DFT results

With r²SCAN molecular dynamics, we obtain for one impact of a neutral 25 eV Ar atom on α-cristobalite SiO2(101) bearing 4.9 single silanols per nm² plus 4.9 added HCl per nm² (incident at 0° to the surface normal, trajectory 1.69 Å from H (height 0.7 Å above the top) and 1.79 Å from a top-level O, 0 K slab, depth zero at the host's highest atom and increasing inward) (remark: one trajectory, not a mean) a depth of the projectile at t = 36.9 fs of -0.95 Å, a depth of the projectile at t = 43.1 fs of -0.33 Å, a depth of the projectile at t = 66.5 fs of 1.59 Å, a depth of the projectile at t = 147.5 fs of 0.07 Å, a depth of the projectile at t = 210.5 fs of -2.00 Å and a depth of the projectile at t = 277.7 fs of -4.32 Å.

With r²SCAN molecular dynamics, we obtain for one impact of a neutral 75 eV Ar atom on Cl-passivated 2×1 Si(100) surface with each dimer atom capped by a single Cl (normal incidence, aimed 0.1 Å from the highest Si atom, on a line passing 0.75 Å from an Cl 1.9 Å above the top and 0.10 Å from an Si at the top, slab at 0 K, depths below the host's highest atom, negative above it) (remark: one trajectory, not a mean) a depth of the projectile at t = 19.6 fs of -2.34 Å, a depth of the projectile at t = 24.5 fs of -1.88 Å, a depth of the projectile at t = 63.1 fs of -0.39 Å, a depth of the projectile at t = 176 fs of -1.65 Å, a depth of the projectile at t = 296 fs of -3.57 Å and a depth of the projectile at t = 392 fs of -5.49 Å.